Q: What does HSE give for Ni5PdFe2 [I4/mmm] (remark: doubtful: it includes the strain energy of another functional's geometry)?
A: The formation energy referenced to the Pm-3m phases of Ni3Fe and Pd3Fe is 25.41 meV atom⁻¹.

Task: estimate the r2SCAN+D3(BJ)-ATM result for a neutral vacant Li site (next to 4 Li, 4 N and 2 V) in α-Li7VN4 (48-atom cell, from the pure elements) (remark: doubtful: it includes the strain energy of another functional's geometry).
Answer: ΔE_f 2.6 eV

Q: What does PBEsol+DMFT give for a (101)-oriented slab of Mn2Co4Ga2C (about 8 Å thick (on the ordered crystal's own axes), with Fe for the outermost Co)?
A: The largest persistent d-electron local moment in the paramagnet is 3.126 μB and the largest equal-time local magnetic moment of any d shell is 3.384 μB.

Task: estimate the r²SCAN result for a neutral Cu interstitial in BaCuSnSb [P21/m] (32-atom cell).
Answer: maximum host-atom displacement 0.374 Å